Calculated properties

| crystal | symmetry | theory | span between the two doping limits [eV] |
|---|---|---|---|
| triclinic Ga₄Li₂MgTe₈ | P1, No. 1 | derived from HSE06, and from the study of doping limits (r2SCAN, against HSE06's band edges) | 0.56 |
| orthorhombic Br₃CdIn | Pnma, No. 62 | derived from HSE06, and from the study of doping limits (r2SCAN+rVV10, against HSE06's band edges) | 0.80 |
| Li2MgSnSe4 | P21 | derived from HSE06, and from the study of doping limits (r2SCAN+rVV10, against HSE06's band edges) | 0.69 |
| AgZnSeBr | Pca21 | derived from HSE06, and from the study of doping limits (r2SCAN+rVV10, against HSE06's band edges) | 0.98 |
| triclinic Al₂₅Cu₅S₃₉Te | P1, No. 1 | derived from HSE06, and from the study of doping limits (r2SCAN+rVV10, against HSE06's band edges) | 0.82 |
| tetragonal BeInLiMgTe₄ | I4̄, No. 82 | derived from HSE06, and from the study of doping limits (r2SCAN+rVV10, against HSE06's band edges) | 0.84 |
| Mg3Al2Ge3P8 | P-4 | derived from HSE06, and from the study of doping limits (r2SCAN, against HSE06's band edges) | 0.29 |